Simulation summary

Within SevenNet-0 (machine-learned potential), MgSc6Ir5(0 0 1) [Immm, No. 71] (13.7 Å film) is found to have an E_surf of 1.3 J m-2. Within HSE03, Hg3SeTe2(1 0 0) [I-4m2, No. 119] (4.5 Å film) is found to have a theoretical band gap Eg of 1.6 eV. Cu2GeS2Te(1 0 0) [Imm2, No. 44] (7.8 Å film) was studied in HLE16, where its theoretical band gap Eg equals 0.9 eV. Within r2SCAN meta-GGA, the (11-20) surface of KCaSbI6 [P312] (11.8 Å film) is found to have an E_surf of 0.2 J m-2.